{"formula": "Hf₂SrBaO₆", "sg": "R3m, #160", "xc": "DFT (PBEsol)", "remark": "without LO-TO splitting", "top zone-centre optical mode [cm⁻¹]": 837}
{"formula": "ZnGeN₂", "sg": "R3m, #160", "xc": "vdW-DF-cx", "Voigt–Reuss–Hill shear modulus [GPa]": 75.71, "Young's modulus (Voigt–Reuss–Hill average) [GPa]": 195.6, "elastic modulus C11 [GPa]": 274.7, "elastic modulus C12 [GPa]": 118.9, "elastic modulus C13 [GPa]": 81.01, "elastic modulus C33 [GPa]": 299.5}
{"formula": "Ni₂CaO₄", "sg": "I4₁/a, #88", "xc": "DFT (PBEsol)", "largest atomic spin magnetic moment [μB]": 0.655}
{"formula": "Sn3GeO4", "sg": "Cm", "xc": "SevenNet-0 (machine-learned potential)", "remark": "doubtful: it includes the strain energy of another functional's geometry", "formation enthalpy [eV atom⁻¹]": -1.17}
{"formula": "SnGe₃", "sg": "R3m, #160", "case": "biaxially strained by -0.5% in the (0001) plane", "xc": "DFT (PBEsol)", "out-of-plane strain ε_⊥ for the (0001) orientation [%]": 0.234}
{"formula": "SnZn₂Cd", "sg": "F-43m, #216", "xc": "RPBE", "formation enthalpy [eV atom⁻¹]": 0.21}
{"formula": "NaH₆TeO₆F", "sg": "R3, #146", "case": "-1.6% strain applied along the [0001] axis", "xc": "HSE06@PBE", "calculated direct gap E_g,dir [eV]": 5.705}
{"formula": "Ni₈LaDyB₂", "sg": "P6/mmm, #191", "xc": "DFT (PBE)", "unit-cell parameter a [angstrom]": 5.014, "length of lattice vector c [angstrom]": 7.004}